First-principles data

Crystal  Symmetry  Theory  Alloy formation enthalpy from the P63mc parent compounds CsGeSb and CsPbSb [meV/atom]
Cs4PbGe3Sb4  Cm  HSE06 hybrid DFT  15.33